Simulation summary

compound, space group, case, functional, remark, migration barrier for diffusion in three dimensions (without zero-point energy) [eV], migration barrier for diffusion in three dimensions (with zero-point energy from r2SCAN) [eV]
pentatitanium trisilicide, "P6_3/mcm, no. 193", interstitial argon (Ar_i) diffusion, r2SCAN+rVV10 on rescaled r2SCAN geometries, not checked against measurements, 6.09, 6.09